Calculated properties

Q: What does rev-vdW-DF2 give for cyclo[C(C(C)(CH3))CCC(C)CHCH] adsorbed on Ru(0001)?
A: The shortest bond from adsorbate C to surface Ru is 1.94 Å and the longest C-C bond length within the adsorbate is 1.49 Å.

Q: What does rev-vdW-DF2 give for CH2C(CH2)C(CH2)CH2 on CsCl-structured RuSi(110), mixed Ru/Si termination?
A: The shortest bond from adsorbate C to surface Ru is 2.28 Å and the longest C-C bond length within the adsorbate is 1.47 Å.